DFT results

tetragonal NiMnS₂ (No. 122); r2SCAN+rVV10; E_f -0.72 eV atom⁻¹